Formula; System; Theory; Remark; Result
free-standing (001) slab of polar orthorhombic (Pca21) Hf0.5Zr0.5O2 with 6 cation layers; c as polar axis, alternating Hf and Zr planes, 1×2 cell, positive face terminated by 2 OH⁻ and negative face by 2 H⁺, 1 Be for Hf with 1 O vacancy per cell of 53 Å², dopants in the mid-slab layers; r²SCAN+rVV10; "not checked against measurements; the doped film is only metastable"; "mean change on doping in the bond vectors of cation layer 1 (counted from the polarization's positive face) 0.62 Å; mean change on doping in the bond vectors of cation layer 2 (counted from the polarization's positive face) 0.68 Å; mean change on doping in the bond vectors of cation layer 3 (counted from the polarization's positive face) 0.52 Å; mean change on doping in the bond vectors of cation layer 4 (counted from the polarization's positive face) 0.11 Å; mean change on doping in the bond vectors of cation layer 5 (counted from the polarization's positive face) 0.04 Å; mean change on doping in the bond vectors of cation layer 6 (counted from the polarization's positive face) 0.01 Å"
a-InGaZnO4 (6.9 OH/nm²); "band of the symmetric In-O stretch of OH bonded to In and Zr (mixed with the Zr-O stretch of OH bonded to In and Zr; antisymmetric Zn-O stretch of O bonded to two Zn and Zr; one mode per cell) at the reacting site after the step O-ZrCl3* + H2O → O-ZrCl2(OH)* + HCl (earlier: ZrCl4 binds at O-H and loses Cl as HCl), cell area 1.2 nm²"; r²SCAN+rVV10; "not checked against measurements; one small patch, and a learned potential made the glass; other bonds also changed, which the equation doesn't show; the product may have lower forms; less sure, as it couples to atoms that were held"; infrared intensity (per cell, field normal to the surface) 12 km/mol